## Co (space group Fm3̄m), C adatom on the (111) surface, unreconstructed stepped (332) slab, type-B close-packed step edge with a triangular microfacet, terraces 11.3 Å across, 7.3 Å of step per C atom
RPBE on rescaled PBEsol geometries results
remark: the same calculation in r2SCAN+rVV10 missed its lab check; a single point with large forces left, so relaxing it would change the energy
binding energy to the step (from its best terrace site to its best step site, positive if it gathers at steps): 0.38 eV
change in the step energy per length (on moving the C from the terrace to the step): -50 meV/Å
log10 of the ratio of its best step site's occupancy to its best terrace site's (dilute Boltzmann estimate at 25 °C): 6.3
log10 of the ratio of its best step site's occupancy to its best terrace site's (dilute Boltzmann estimate at 200 °C): 4.0
log10 of the ratio of its best step site's occupancy to its best terrace site's (dilute Boltzmann estimate at 400 °C): 2.8

## Cu (space group Fm-3m), solute Zn on the (111) surface, unreconstructed, with the B step (close-packed, with a triangular microfacet), on the vicinal (332) surface with terraces 11.7 Å wide, one Zn per 7.6 Å of step
PBEsol results
remark: the same calculation in r2SCAN+rVV10 missed its lab check; sensitive to the k-mesh
binding energy to the step (from its best terrace site to its best step site, positive if it gathers at steps): 0.08 eV
change in the step energy per length (on moving the Zn from the terrace to the step): -11 meV/Å
log10 of the ratio of its best step site's occupancy to its best terrace site's (dilute Boltzmann estimate at 25 °C): 1.4
log10 of the ratio of its best step site's occupancy to its best terrace site's (dilute Boltzmann estimate at 200 °C): 0.9
log10 of the ratio of its best step site's occupancy to its best terrace site's (dilute Boltzmann estimate at 400 °C): 0.6

## RuAl (space group Pm-3m), adsorbed atomic Cl on the (110) surface, unreconstructed, with the step along [1-11], on the vicinal (5 4 -1) surface with terraces 10.9 Å wide, one Cl per 10.3 Å of step
PBEsol results
remark: the same calculation in r2SCAN+rVV10 missed its lab check
binding energy to the step (from its best terrace site to its best step site, positive if it gathers at steps): 0.23 eV
change in the step energy per length (on moving the Cl from the terrace to the step): -22 meV/Å
log10 of the ratio of its best step site's occupancy to its best terrace site's (dilute Boltzmann estimate at 25 °C): 3.9
log10 of the ratio of its best step site's occupancy to its best terrace site's (dilute Boltzmann estimate at 200 °C): 2.4
log10 of the ratio of its best step site's occupancy to its best terrace site's (dilute Boltzmann estimate at 400 °C): 1.7

## Mo (space group Im-3m), solute Pd on the (110) surface, unreconstructed, with the step along [1-11], on the vicinal (5 4 -1) surface with terraces 11.5 Å wide, one Pd per 8.1 Å of step
r²SCAN+rVV10 on rescaled PBEsol geometries results
remark: this method missed its lab check
binding energy to the step (from its best terrace site to its best step site, positive if it gathers at steps): 0.34 eV
change in the step energy per length (on moving the Pd from the terrace to the step): -42 meV/Å
log10 of the ratio of its best step site's occupancy to its best terrace site's (dilute Boltzmann estimate at 25 °C): 5.8
log10 of the ratio of its best step site's occupancy to its best terrace site's (dilute Boltzmann estimate at 200 °C): 3.7
log10 of the ratio of its best step site's occupancy to its best terrace site's (dilute Boltzmann estimate at 400 °C): 2.6

## TiN (space group Fm3̄m), F adatom on the (100) surface, surface: vicinal (501) (no reconstruction), step-edge direction: [010], terrace width: 10.5 Å, coverage: 1 F per 8.4 Å of step
r²SCAN+rVV10 on rescaled PBEsol geometries results
remark: this method missed its lab check
binding energy to the step (from its best terrace site to its best step site, positive if it gathers at steps): 0.95 eV
change in the step energy per length (on moving the F from the terrace to the step): -112 meV/Å
log10 of the ratio of its best step site's occupancy to its best terrace site's (dilute Boltzmann estimate at 25 °C): 16.1
log10 of the ratio of its best step site's occupancy to its best terrace site's (dilute Boltzmann estimate at 200 °C): 10.1
log10 of the ratio of its best step site's occupancy to its best terrace site's (dilute Boltzmann estimate at 400 °C): 7.1